compound, space group, case, method, remark, result
rhombohedral Ti2TaP6TeO24, R3, -, "r²SCAN, harmonic", -, "r2SCAN frequency of the lowest optical mode at Γ (negative values denote imaginary frequencies) 61 cm-1; maximum Γ-point phonon frequency ω_max (r²SCAN, no non-analytic term correction) 1293 cm-1; r2SCAN frequency of the softest cell-doubling mode (imaginary shown as negative) 39 cm-1; frequency of the leading phonon instability in r²SCAN (negative, 0 if no mode is unstable) 0 cm-1; highest lattice vibrational frequency from the r2SCAN meta-GGA 1297 cm-1; mean phonon wavenumber at the r²SCAN level 500 cm-1"
monoclinic Ba3PO2N2H, C2/c, -, "r²SCAN's harmonic phonons, and in part a learned potential's expansion of a structure that it relaxed and DFT didn't", -, "band-gap ZPR with r2SCAN phonons -417 meV; band-gap shift ΔEg at 300 K from the static-lattice value, using r2SCAN phonons -598 meV; slope of Eg(T) near 300 K with phonons from r2SCAN -0.933 meV/K"
monoclinic Na26Li2Mg24RhBi25, P2, -, r2SCAN meta-GGA, -, G 14 GPa; modulus of elasticity 36 GPa
orthorhombic FePd5, Cmmm, V_Fe^{×} center, r2SCAN meta-GGA, -, ΔM_tot per vacancy -3.24 μB
monoclinic BaLa5Sb6, C2/m, (131) facet, r2SCAN meta-GGA, -, surface energy 0.49 J/m2
monoclinic Ba2VSe4, P2_1/m, -, r²SCAN+rVV10, the magnetic order is undecided, total magnetic moment per atom 0.00 μB per atom
monoclinic K6SrSi4O12, C2/m, -, DFT (PBEsol), -, heat of formation -2.50 eV/atom
orthorhombic Ag8Ta7PoF48, Cmmm, -, r2SCAN meta-GGA, -, heat of formation -2.84 eV/atom